Computed values

| crystal | space group | case | theory | remark | result |
|---|---|---|---|---|---|
| β-ZrF<sub>4</sub>(100) with one added ZrF<sub>4</sub> unit | - | ligand transfer F* + AlCl(CH3)2 → Cl* + AlF(CH3)2, which hands Cl to the added Zr atom (originally bonded to 6 F; already with 1 Cl in place of as many F), 1.54 nm² slab cell | r2SCAN+rVV10 | this method missed its lab check on barriers; a lower path may exist; a more strongly bound state lies off this path | effective barrier including desorption, defined as the largest rise from any state to a later state 1.90 eV |
| gas-phase ligand exchange Ir(Me-amd)(CO)2 + SiH2Cl2 → IrCl(CO)2 + SiH2ClN(C(CH3)(NCH3))(CH3) | - | Me-amd: N,N'-dimethylacetamidinate | transition-state theory with Eckart tunneling on PBE0-D3(BJ)//ωB97X-D3(BJ) | not checked against measurements | log₁₀ of the second-order rate constant (cm³ molecule⁻¹ s⁻¹) in the infinite-pressure limit at 100 °C -22.8; log₁₀ of the second-order rate constant (cm³ molecule⁻¹ s⁻¹) in the infinite-pressure limit at 200 °C -21.5; log₁₀ of the second-order rate constant (cm³ molecule⁻¹ s⁻¹) in the infinite-pressure limit at 300 °C -20.6; log₁₀ of the second-order rate constant (cm³ molecule⁻¹ s⁻¹) in the infinite-pressure limit at 400 °C -19.9 |
| gas-phase reaction B(CH<sub>3</sub>)<sub>2</sub>(OCH<sub>3</sub>) + CH<sub>3</sub>OH → B(CH<sub>3</sub>)(OCH<sub>3</sub>)<sub>2</sub> + CH<sub>4</sub> | - | - | PW6B95-D3(BJ)//ωB97X-D3(BJ) | the same calculation in ωB97M-V missed its lab check on activation energies | 298 K activation enthalpy for the singlet channel measured from the separated-reactant asymptote 117.1 kJ mol⁻¹ |
| RuSi | Pm-3m | Sc migration by the vacancy mechanism, on Ru's site, paired with a vacancy of Ru | optB86b-vdW on r2SCAN geometries | the same calculation in r2SCAN missed its lab check; may not be converged with the cell's size; an upper bound | E<sub>a</sub> for diffusion at constant c<sub>v</sub> 3.09 eV |
| β-Ga2O3 | C2/m | Sn on Ga's site next to interstitial O, charge 0, spin 1/2, on the Ga site with 6 O at a mean 2.00 Å, about C1 symmetry, nucleus: O with 2 Ga at 2.01 to 2.22 Å, 2 O at 2.11 to 2.15 Å and 1 Sn at 2.20 Å, part of the defect and with the most spin | r2SCAN on HSE06 geometries | this charge is never the stable one | eQV_zz/h at the ¹⁷O nucleus -8.61 MHz; net unpaired spin inside the atomic Voronoi polyhedron 0.611 electrons |
| the fourth transition state in the aqueous cleavage of the Zr-O bond of Zr(OH)3-OSi(OH)3 (a cluster model of a silicate of Zr) by H2O2 (keeping its O-O bond) | - | 3 further explicit waters, etchant at 1 mol/L, a path on which the metal first binds the new group; at this point: 2 H transfers | B3LYP-D4/C-PCM | - | d(Zr–O) for the bond to the leaving group 2.343 Å; imaginary frequency (absolute value) 675 cm^-1 |
| monoclinic HfO<sub>2</sub> | P2<sub>1</sub>/c, No. 14 | titanium-for-hafnium substitution neighboring a zirconium-for-hafnium substitution (Ti<sub>Hf</sub>–Zr<sub>Hf</sub>), charge -2, spin 1, about C1 symmetry, nucleus: O with 3 Hf at 2.10 to 2.19 Å and 1 Ti at 2.25 Å, 2.25 Å from the atom with the most spin | DD-PBE0 on HSE06 geometries | the sign means little, as η is near 1 | eQV_zz/h at the ¹⁷O nucleus -0.64 MHz |
| unmodified ZrO<sub>2</sub>(-111) in the monoclinic phase | - | ordered monolayer of the carboxylic acid C7H5F9O2 (R-COOH → RCOO* + H*, R = 1H,1H,2H,2H-perfluorohexyl, H* on a surface anion), 3.38 molecules/nm², 3 per cell | optB88-vdW on rev-vdW-DF2 geometries | not checked against measurements | SAM formation energy per molecule vs the unfunctionalized surface and gas-phase precursor (negative if exothermic) -2.89 eV |